Calculated properties

At the r2SCAN+rVV10 level, the reaction B-N + HF → B-F + H-N of one molecule with one B-N bond in amorphous SiBCN with 8 at.% H (Si₂₈B₂₄N₅₄C₈H₁₀ model) (at one 1.44 Å bond picked for a low transition state, with the attacked B bonded to 3 N, and the leaving N to 1 H, 1 B and 1 Si at angles of 116° and 118° to the bond, in the product) (remark: the glass is a bond-switching model; the attacked bond doesn't fully break) shows a Bader charge of the attacked B of 2.34 e, a Bader charge of the leaving N of -1.66 e, a Bader charge of the molecule's F of -0.87 e and a Bader charge of the transferred H of 0.47 e. At the r2SCAN meta-GGA level, charge-compensated Mg-doped HfO₂, space group Pbcn (No. 60), 3.12% cation-site doping, 1.56% of O sites vacant (clamped to the polar phase's (001) plane at -3% biaxial strain, in its own lowest orientation, one quasi-random Hf31MgO63 cell) (remark: not checked against measurements) shows a calculated band gap (counting any defect levels) of 4.35 eV. At the RPBE//r2SCAN+rVV10 level, the reaction SiH2CH3* → SiH2* + CH3* (decomposition of an adsorbed fragment; the group's CH3 moves to a surface Ge atom that is two bonds from its site, and its Si atom bonds to a surface Ge atom that is two bonds from its site) at the two atoms of one dimer (Ge-SiH2CH3 and Ge-H) on Si(001) 2×1 surface with the first layer replaced by Ge, without co-adsorbates (2.36 nm² cell) (remark: r2SCAN+rVV10 missed its lab check on barriers; a state with two lone dangling bonds may have a lower, spin-polarized form; a structure isn't fully relaxed) shows an activation barrier of 1.88 eV and a reverse barrier of 1.31 eV. At the r2SCAN+rVV10 level, the etch step (*NH)(*O)2SiF + HF(g) → (*NH)(*O)SiF2 + *OH (HF breaking the Si-O back bond; NH in place of one of the site's O neighbours) on hydroxylated (101) face of α-cristobalite (SiO₂) bearing 4.9 Q³ silanols per nm² (1.63 nm² cell) shows a calculated gap of the thin slab with its surface states (before the step) of 5.99 eV and a calculated gap of the thin slab with its surface states (with the products adsorbed) of 5.90 eV. According to DD-PBE0 on HSE06 geometries, a defect pair of a carbon vacancy and titanium at the silicon position (V_C–Ti_Si) in 4H-SiC (4H polytype, charge +1, spin 1/2, on the hexagonal site of C and the quasi-cubic site of Si, about Cs symmetry, nucleus: Si with 4 C at 1.89 to 1.91 Å, 3.37 Å from the atom with the most spin) has a net spin on the atom (in its Voronoi cell) of 0.004 electrons. According to DD-PBE0 on HSE06 geometries, a defect pair of an oxygen interstitial and carbon at the aluminum position (Oᵢ–C_Al) in α-Al₂O₃ (charge +2, spin 1/2, about C1 symmetry, nucleus: Al with 6 O at 1.82 to 2.00 Å, 1.92 Å from the atom with the most spin) (remark: the isotropic part lacks core polarization) has an isotropic ²⁷Al hyperfine coupling a of -19.1 MHz and an axial ²⁷Al hyperfine coupling b (A∥ = a + 2b) of 1.04 MHz. At the optB88-vdW//rev-vdW-DF2 level, a layer of adsorbed NO on Si-terminated hexagonal MoSi₂(101̄1) (1.07 nm² cell) (remark: not checked against measurements; the surface itself rearranges; at best metastable in rev-vdW-DF2) shows a mean adsorption energy per adsorbate (negative if bound) (4.7 per nm²) of -2.35 eV, a mean adsorption energy per adsorbate (negative if bound) (6.6 per nm²) of -2.12 eV, a mean adsorption energy per adsorbate (negative if bound) (7.5 per nm²) of -1.99 eV and a mean adsorption energy per adsorbate (negative if bound) (9.4 per nm²) of -1.88 eV. According to detailed balance with unit sticking on r2SCAN+rVV10//rev-vdW-DF2, AlCpI2 adsorbed on Al/Ir-terminated IrAl(110) (remark: the same calculation in rev-vdW-DF2 missed its lab check on binding energies; some starts fell apart, so it may be short-lived) has a log10 of the desorption rate constant in s⁻¹ (200 °C) of -23.5, a log10 of the desorption rate constant in s⁻¹ (300 °C) of -15.9 and a log10 of the desorption rate constant in s⁻¹ (400 °C) of -10.6. At the r2SCAN+rVV10 level, a single molybdenum adatom on Cu(100) whose surface layer is a quarter In (remark: functionals disagree on its spin; the added element's arrangement is assumed) shows a distance to the nearest Cu atom (at the easiest hop's saddle) of 2.46 Å, a height above the clean surface's outermost atom (at the easiest hop's saddle) of 1.65 Å, a Bader charge (at the easiest hop's saddle) of 0.31 e and a magnitude of its Hirshfeld spin moment (at the easiest hop's saddle) of 4.23 μB. According to optB88-vdW//r2SCAN+rVV10, the reaction C3H8ClSi* + H2O → SiMe3Cl + OH* at a full inhibitor layer of chlorotrimethylsilane (bound by SiMe3Cl → SiC3H8Cl* + ½ H2; 1.9 per nm²) on clean (0001) surface of ruthenium (1.57 nm² cell) (remark: r2SCAN+rVV10 missed its lab check on layers' densities and losses; a barrierless path may exist; other bonds change too; some of the layer's molecules broke further as it was packed; the reference surface relaxed to a lower form; the surface rearranged as it relaxed) has a largest barrier from a minimum on the path itself of 0.56 eV. According to r2SCAN-D4//ωB97X-D3(BJ), the gas-phase dissociative ionization e⁻ + Mo(O)Me → MoO + CH3⁺ + 2 e⁻ (remark: not checked against measurements) has a thermochemical threshold energy at 0 K of 12.85 eV. According to transition-state theory on r2SCAN+rVV10, the reaction Ru(EtCp)2 → C14H17Ru* + H* (by C-H scission; Ru(EtCp)2 = bis(ethylcyclopentadienyl)ruthenium) at a full inhibitor layer of butanethiol (bound by BuSH + OH* → C4H9S* + H2O; 5.7 per nm²) on wurtzite CoO(0001) with 5.7 bridging OH per nm² (a model of cobalt's native oxide) (1.40 nm² cell, gas at 10 Pa) (remark: not checked against measurements; from a constrained structure, not a true saddle; with estimated vibrations) has a Arrhenius activation energy of the reaction from the adsorbed state (250 °C) of 6.37 eV, a log10 of the prefactor of the reaction from the adsorbed state in s⁻¹ (250 °C) of 13.2, a log10 of the rate constant of the reaction from the adsorbed state in s⁻¹ (250 °C) of -48.2 and a log10 of the reaction probability per collision (250 °C) of -62.6.